Calculations on S at the Se position paired with a vacancy of Se across the layer in a free-standing 2H-WSe$_{2}$ monolayer with r²SCAN+rVV10 yield a favoured charge state q for E$_{F}$ in the middle of the gap of 0.00 e.